We ran ωB97M-V/SMD//B3LYP-D4 with 12 explicit outer waters on [TiCl3(OH)(H2O)2]- in aqueous media (octahedrally coordinated, doublet spin state) and found that its total IAO charge of the explicit outer hydration shell is -0.07 e.

We ran PBEsol on the step along [1-12] on the (110) surface of cubic Rh (Fm-3m, No. 225) (obtained from the unreconstructed stepped (11 9 -1) surface with single-layer steps and 10.9 Å terraces) (remark: rough, as it depends on the slab's thickness; such dipoles came out smaller than the few measured ones) and found that its step dipole moment per repeat unit (positive when it reduces the work function) is -0.009 D.

When Ge–Si bond cleavage in Ge(OH)3-SiH3 (a cluster model of SiGe) by aqueous F⁻ in the presence of NH4⁺ (3 additional explicit water molecules, 1 M preassociated etchant, alternative associative pathway, not the lowest path found) is calculated with ωB97M-V/C-PCM//B3LYP-D4 (remark: this method missed its lab check; ωB97M-V's barriers for Ge and SiGe are far above those from measured etch rates), the ΔG‡ at 25 °C (maximum rise in G from the reactants or any prior minimum) is 141.6 kJ mol⁻¹.

We ran r2SCAN on a near-interface V_Si at SiO2/4H-SiC(1-100) (3.8 Å inside the 4H-SiC as measured from interface 2, site with 4 bonds to C) (remark: one site in one model; the defect moves or rebonds away from this site; the same calculation in HSE06 missed its lab check) and found that its Hubbard U of the defect level, U_eff, with q = +1 as the middle charge state is 0.67 eV, its Hubbard U of the defect level, U_eff, with q = 0 as the middle charge state is 0.01 eV and its Hubbard U of the defect level, U_eff, with q = -1 as the middle charge state is 0.49 eV.

When the band of the C-C stretch of CH3 bonded to C (mixed with the N-C stretch of CH2 bonded to C and N; Si-N stretch of N bonded to two C and Si; the lower in wavenumber of 2 such; one mode per cell) at the reacting site after the step Si-H* + Hf(NEtMe)4 → Si-NEtMe* + HfH(NEtMe)3 on Si(100)-(2×1):H with one H bonded to each Si of every dimer (1.2 nm² surface cell) is calculated with PBEsol (remark: not checked against measurements; the product may have lower forms; rough, from few k-points), the sum of the two in-plane components of the infrared intensity per cell is 33 km/mol.

We ran r2SCAN on r2SCAN+rVV10 geometries on a Si atom (bonded to 2 H and 2 N, and to 2 Mo of the surface) of intact adsorbed SiH2(NMe2)2 on clean Mo(110) (coverage 0.89 × 10¹⁴ cm⁻²) and found that its ground-state QTAIM charge of Si is 2.06 e, its Bader atomic charge q(Si) in the core-hole final state, hole charge counted is 1.32 e and its core-hole-induced increase in the adsorbate's Bader electron count (overestimates CT) is 0.92.

When a Cl atom (in BCl2; bonded to B; one of 2 alike) of reacted BCl3 (split into BCl2HO (with OH from the slab, with no bond to the surface) and Cl (on Ge)) on Ge(100)-(2×1):H,OH with one of each on every dimer and all OH along the same edge of the row (coverage 0.78 × 10¹⁴ cm⁻²) is calculated with HSE06 ΔSCF on r2SCAN+rVV10 geometries (remark: not checked against measurements; other products may be lower), the E_B(Cl 2p3/2) − E_B(Cl 2p3/2, Cl bonded to B in BCl3 gas) is -2.30 eV.

We ran r2SCAN ΔSCF on r2SCAN+rVV10 geometries on an N atom (bonded to 2 C and Ta) of intact adsorbed Ta(NtBu)(NEt2)3 on clean α-Al2O3(0001) (coverage 0.73 × 10¹⁴ cm⁻²) (remark: not checked against measurements; partly dissociated, with a bond stretched by over 18%) and found that its N 1s chemical shift referenced to N bonded to 2 C and Ta in gaseous tert-butylimidotris(diethylamido)tantalum is 0.39 eV, its initial-state part of the N 1s shift (relative to N bonded to 2 C and Ta in gaseous Ta(NtBu)(NEt2)3) is 1.25 eV and its final-state (screening) part of the N 1s shift (relative to N bonded to 2 C and Ta in gaseous Ta(NtBu)(NEt2)3) is -0.86 eV.

When the Zr_Si-V_O complex in α-quartz SiO2 (P3221, No. 154) (total spin moment of 1 μB in the +1 charge state and 0 μB in the 0 charge state) is calculated with HSE06 (remark: one charge is never the lowest (negative U); such barriers missed their lab check, and real ones can be far lower), the non-radiative electron-capture barrier by Marcus theory, starting from charge state +1 is 2.20 eV, the classical hole capture barrier at charge 0 from the configuration coordinate diagram is 0.38 eV and the E_b (Marcus), hole capture, q = 0 is 0.24 eV.

When the removal of one surface atom as GaCl3(g) on GaN(0001) surface with 3/4 ML NH2 and 1/4 ML NH3 atop Ga, after substitution of Cl for 2.9 NH2 per nm² (1.05 nm² supercell) is calculated with RPBE//r2SCAN+rVV10 (remark: not checked against measurements; an upper bound; the polar slab has an unscreened field), the removal energy at the easiest site found, with any ligands taken from the surface is 4.60 eV.

We ran PBEsol on Cl at the Σ11 (113)[1-10] symmetric tilt grain boundary in fcc Ag (one solute atom per 0.70 nm²) (remark: the same calculation in r2SCAN missed its lab check) and found that its ΔE_seg for the most stable segregation site, bulk Ag substitutional reference (negative = attractive) is -0.24 eV.

When K diffusing by the vacancy mechanism in orthorhombic zirconium silicide ZrSi2 (Cmcm, No. 63) (substitutional on the Si site, bound to V_Si, lattice parameters c < a < b) is calculated with optB86b-vdW on r2SCAN geometries (remark: not checked against measurements), the impurity–vacancy binding energy (positive if attractive) is 1.02 eV.

We ran r2SCAN on a Ga atom (neighbours O at 1.81, 1.85 and 1.92 Å; nearest metal Zn at 3.00 Å; 2.37 Å from the defect) with the most spin in its sphere at an O vacancy holding one H (charge 0; as H on metal; the missing O was bonded to 1 In and 2 Ga; nearest metals Ga at 1.7 Å, In at 2.2 Å, Ga at 2.4 Å, Ga at 3.4 Å and Ga at 3.8 Å) in amorphous In-Ga-Zn oxide (In:Ga:Zn = 2:3:1) (remark: not checked against measurements; a learned potential made the glass; this method's Ga and In couplings were 30 to 70% too small in two measured radicals; the isotropic part lacks core polarization; this form is never the stable one in HSE06) and found that its a_iso for ⁶⁹Ga is 1701 MHz, its principal hyperfine parameter A_ii(⁶⁹Ga), smallest by absolute value is 1635 MHz, its intermediate-magnitude principal value of the ⁶⁹Ga hyperfine tensor is 1637 MHz and its largest-magnitude principal value of the ⁶⁹Ga hyperfine tensor is 1831 MHz.

When an unsupported 6-cation-layer (111) slab cleaved from ferroelectric o-ZrO2 (Pca21) (polar axis c, with 1 × (OH⁻ added on the positive face and H⁺ added on the negative face), doped with 1 Ti for Zr per 46 Å² cell, dopants in the outermost cation layer at the polarization's positive face) is calculated with r2SCAN on r2SCAN+rVV10 geometries (remark: not checked against measurements), the dopant solution energy (rutile TiO2 consumed, monoclinic ZrO2 formed) is 0.099 eV per Ti.

We ran PBEsol on the band of the Hf-N stretch of NH2 bonded to Hf (one mode per cell) at the reacting site before the step N-HfCl2(NH2)* + NH3 → N-HfCl(NH2)2* + HCl (earlier: HfCl4 binds at N-H and loses Cl as HCl, then NH3 replaces the grafted group's Cl with NH2, releasing HCl) on NH2/NH-terminated β-Si3N4(0001) (6.0 NH2 nm⁻², 6.0 NH nm⁻²) (1.5 nm² surface cell) (remark: such values missed their lab check in r2SCAN+rVV10; less sure, as it couples to atoms that were held) and found that its harm. freq. is 493 cm-1.

We ran RPBE on r2SCAN geometries on an Sb atom occupying an Zr site in amorphous Zr41Si11N48 (site-averaged) (remark: not checked against measurements; a learned potential made the glass) and found that its substitutional formation energy referenced to bulk Sb and bulk Zr is 4.30 eV.

We ran a mean-field microkinetic model on RPBE//rev-vdW-DF2 (worse than guessing on published processes) on Ni growth on Ni(111) by thermal ALD with Ni(iPr-dad)2 and H2O pulses, in that order (doses: 10 Pa for 2 s then 100 Pa for 10 s, with 5 s purges, iPr-dad: 1,4-diisopropyl-1,4-diazabutadiene) (remark: this model missed its lab check; the model has no sink for the precursor's carbon, so any that stays limits growth; no growth of Ni; that may be false, as this functional puts deposition too far uphill) and found that its net number of Ni atoms deposited per unit area per cycle at 100 °C is 0.00 atoms/nm², its net number of Ni atoms deposited per unit area per cycle at 200 °C is 0.00 atoms/nm², its net number of Ni atoms deposited per unit area per cycle at 300 °C is 0.00 atoms/nm² and its net number of Ni atoms deposited per unit area per cycle at 400 °C is 0.00 atoms/nm².

When the O-site Cl dopant in amorphous InGaZnO (In/Ga/Zn = 3/2/1) is calculated with DD-PBE0 (remark: a learned potential made the glass; not checked against measurements), the intersite standard deviation of the energy change on filling the oxygen vacancy (per ½Cl2 consumed, vacant site charge +2, filled site charge +1, ε_F at the CBM) is 0.53 eV.

We ran r2SCAN+rVV10 on the reaction PH3(g) → PH2* + H* (dissociative adsorption) at two bonded surface atoms (bare C and bare C) on (110) surface of diamond covered with hydrogen except at the reaction site (1.07 nm² supercell) (remark: this method missed its lab check on barriers) and found that its transition-state energy relative to the adsorbed state is 0.24 eV, its saddle-point energy relative to the separated reactants is -0.02 eV, its barrier for the reverse reaction is 2.33 eV and its overall barrier height, largest energy difference between any state and a later, higher one is 0.24 eV.

When Cl on O's site next to Ga on Zr's site in monoclinic ZrO2 (P21/c) (charge 0, on the O site with 3 Zr at 2.05 to 2.16 Å, atom: Ga with 5 O at 1.89 to 2.10 Å and 1 Cl at 2.31 Å, part of the defect) is calculated with PBEsol ΔSCF on r2SCAN geometries (remark: such values missed their lab check, which had only other elements), the ΔE_B(Ga 2p) relative to Ga_Zr (q = -1) is 0.25 eV.

When cubic Al3Sc intermetallic (Pm-3m, No. 221) (L1_2 structure, uniaxial compression along [100], all other stress components relaxed) is calculated with r2SCAN, the compressive Cauchy stress at a compressive strain of 11% is 19.1 GPa, the compressive Cauchy stress at a compressive strain of 11.4% is 19.4 GPa, the compressive Cauchy stress at a compressive strain of 12% is 19.0 GPa and the compressive Cauchy stress at a compressive strain of 14% is 12.7 GPa.

When the dissociation of [Ta(HPO4)(OH)4(H2O)]⁻ into [TaO(HPO4)(OH)3(H2O)]²⁻ and H⁺ in water (ligand, in any protonation state: phosphate) is calculated with ωB97M-V/SMD//B3LYP-D4 with 12 explicit outer waters plus a DLPNO-CCSD(T) correction found without them (remark: the same calculation in ωB97M-V/SMD missed its lab check; the method's mean absolute error on like measurements is 1.9 log units), the acid dissociation exponent at 25 °C is -0.1.

We ran LAK on r2SCAN geometries on an O atom (neighbours Ga at 1.79 Å (which has 3 O), Zn at 2.03 Å (4 O), In at 2.14 Å (3 O); 2.65 Å from the defect) at an O vacancy holding one H (charge 0; as H on metal; the missing O was bonded to 2 Ga and 1 Zn; nearest metals Ga at 1.8 Å, Ga at 1.8 Å, In at 3.0 Å, Zn at 3.1 Å and Zn at 4.0 Å) in amorphous InGaZnO4 with a low mass density of 5.24 g cm⁻³ (remark: not checked against measurements; a learned potential made the glass; this form is never the stable one in HSE06) and found that its one-third of the trace of the ¹⁷O hyperfine tensor is -47.8 MHz, its smallest-magnitude ¹⁷O A-tensor principal component is -38.2 MHz, its principal ¹⁷O hyperfine coupling constant of intermediate magnitude is -38.4 MHz and its ¹⁷O hyperfine principal value (largest in magnitude) is -66.9 MHz.

When a C atom (in C8H21N2Sn; bonded to 3 C and Sn) of the adsorbed product of the step O-H* + Sn(tBu)(NMe2)3 → O-Sn(tBu)(NMe2)2* + HNMe2 on hydroxylated (0001) slab of wurtzite ZnO (bridging OH: 5.6 nm⁻²) (coverage 0.92 × 10¹⁴ cm⁻²) is calculated with r2SCAN ΔSCF on r2SCAN+rVV10 geometries (remark: not checked against measurements; the slab has an unscreened polarization field; the product may have lower forms), the core-level C 1s binding-energy shift (relative to C bonded to 3 C and Sn in gaseous Sn(tBu)(NMe2)3) is -2.13 eV, the initial-state part of the C 1s shift (relative to C bonded to 3 C and Sn in gaseous Sn(tBu)(NMe2)3) is -1.14 eV and the final-state (screening) part of the C 1s shift (relative to C bonded to 3 C and Sn in gaseous Sn(tBu)(NMe2)3) is -0.99 eV.

When interstitial H in amorphous In-Si-Zn oxide (In:Si:Zn = 3:1:2) (charge -1, with H bonded to Zn at 1.69 Å, In at 2.02 Å, and 2.68 Å from the nearest O) is calculated with r2SCAN (remark: a learned potential made the glass; this method's wavenumbers just missed their lab check), the harmonic ν_max of H is 1366 cm-1 and the H Bader charge is -0.47 e.

We ran rev-vdW-DF2 on the reaction Ru(Me-amd)2(CO)2* → Ru(Me-amd)(CO)2* + Me-amd* on Ru(0001) precovered with 12.6 Si per nm² (1.59 nm² cell, Me-amd: N,N'-dimethylacetamidinate) (remark: this method missed its lab check on clean surfaces' barriers; the surface itself rearranges; an adsorbed state may be short-lived; the layer has a lower arrangement that the search missed; the search may have missed a lower arrangement of the layer; the path may rise further; only an estimate, as no saddle converged) and found that its forward activation barrier from the adsorbed reactant is 0.01 eV.

When the Ba_Hf-Nb_Hf complex in monoclinic HfO2 (P21/c, No. 14) (charge -2, spin 1/2, about C1 symmetry, nucleus: O with 3 Hf at 2.02 to 2.38 Å, 1 O at 2.32 Å and 1 Nb at 2.38 Å, 2.38 Å from the atom with the most spin) is calculated with PBEsol on HSE06 geometries, the isotropic hyperfine parameter a for ¹⁷O is -0.13 MHz, the anisotropic part b of the ¹⁷O hyperfine interaction (A∥ = a_iso + 2b) is -2.51 MHz, the electric quadrupole interaction constant eQV_zz/h of O-17 is 1.56 MHz and the Voronoi atomic spin population ρ is 0.027 electrons.

We ran r2SCAN on Zn substituting for Rh at the Σ3 (112)[1-10] symmetric tilt grain boundary in RhAl with the CsCl structure (area per solute atom of 0.87 nm²) (remark: not checked against measurements) and found that its segregation energy at the most stable site, relative to a substitutional site in bulk RhAl (negative = favorable segregation) is -1.09 eV.

We ran B3LYP-D4/C-PCM with no outer waters on [Hf(C7H4O3)(H2O)6]²⁺ dissolved in water (square antiprismatic, singlet, ligand bound by 1 carboxyl O and 1 phenolic O; ligand, in any protonation state: salicylate) and found that its length of the O–H bond to the most positive H atom is 0.972 angstrom, its zero-point vibrational energy is 648.8 kJ mol⁻¹ and its number of atoms coordinated to Hf is 8.

When an O atom (bonded to 1 Ga and 3 Zn; 3.29 Å from the defect) at interstitial H (charge +1; as a hydroxyl; nearest metals Zn at 2.4 Å, Ga at 2.4 Å, Ga at 2.5 Å, Zn at 2.6 Å and Ga at 2.7 Å) in a-GaZnO (Ga:Zn = 2:1) is calculated with LAK on r2SCAN geometries (remark: such values missed their lab check; a learned potential made the glass), the C_Q(¹⁷O) is -1.50 MHz.

We ran RPBE//r2SCAN+rVV10 on the etch step CCl4(g) → CCl3 (on 1 Ru) + Cl (on 1 Ru), where the CCl3 is held only through its Cl, with no bond from its C to the surface (CCl4 breaking its C-Cl bond) on clean (110) surface of RuO2 (1.18 nm² supercell) (remark: not checked against measurements; its electronic state is in doubt; r2SCAN+rVV10's magnetism here may be an artefact) and found that its ΔE‡ relative to the adsorbed state is 0.22 eV, its transition-state energy vs. reactants at infinite separation is 0.47 eV and its maximum energy climb along the reaction path, from any state to a later one is 0.47 eV.

When an unsupported 6-cation-layer (010) slab cleaved from ferroelectric o-Hf0.5Zr0.5O2 (Pca21) (polarization along c, Hf and Zr in alternating planes, 2×1 cell, clean surfaces, 2 Y substituting for Hf and 1 O vacancy per 53 Å² cell, dopants in the central layers) is calculated with r2SCAN on r2SCAN+rVV10 geometries (remark: not checked against measurements; includes a rearrangement of a face), the dopant solution energy (bixbyite Y2O3 consumed, monoclinic HfO2 formed) is -0.141 eV per Y and the size of the change in the vacuum-level discontinuity caused by doping is 0.14 eV.